DFT results

- amorphous Ca68Ti20Mg12: r²SCAN (remark: a learned potential made the glass; the alloy has partly unmixed; not converged) absolute thermoelectric power at 300 K 5.8 μV K⁻¹
- amorphous Ni54Pt28Al18: r²SCAN (remark: a learned potential made the glass; some cells are partly ordered; not converged) absolute thermoelectric power at 300 K 0.5 μV K⁻¹
- amorphous Cu58Si28P14: r²SCAN (remark: a learned potential made the glass; not converged) absolute thermoelectric power at 300 K 0.9 μV K⁻¹
- amorphous W68Ta21Si11: r²SCAN (remark: a learned potential made the glass; not converged) absolute thermoelectric power at 300 K -0.1 μV K⁻¹
- amorphous Zr50Nb29Ta21: r²SCAN (remark: a learned potential made the glass; some cells are partly ordered; not converged) absolute thermoelectric power at 300 K 3.0 μV K⁻¹
- amorphous W67Ni33: r²SCAN (remark: a learned potential made the glass; some cells are partly ordered; not converged) absolute thermoelectric power at 300 K 0.1 μV K⁻¹
- amorphous W68Si32: r²SCAN (remark: a learned potential made the glass; not converged) absolute thermoelectric power at 300 K -1.1 μV K⁻¹
- amorphous Ti70Zr22Cu8: r²SCAN (remark: a learned potential made the glass; not converged) absolute thermoelectric power at 300 K 3.0 μV K⁻¹
- amorphous Ca68Zr20B7P5: r²SCAN (remark: a learned potential made the glass; the alloy has partly unmixed; not converged) absolute thermoelectric power at 300 K 0.3 μV K⁻¹
- amorphous Zr51B20Si15P14: r²SCAN (remark: a learned potential made the glass; not converged) absolute thermoelectric power at 300 K -3.8 μV K⁻¹
- amorphous W57Cu43: r²SCAN (remark: a learned potential made the glass; the alloy has partly unmixed; some cells are partly ordered; not converged) absolute thermoelectric power at 300 K 2.5 μV K⁻¹
- amorphous W78Ca22: r²SCAN (remark: a learned potential made the glass; the alloy has partly unmixed; not converged) absolute thermoelectric power at 300 K 0.4 μV K⁻¹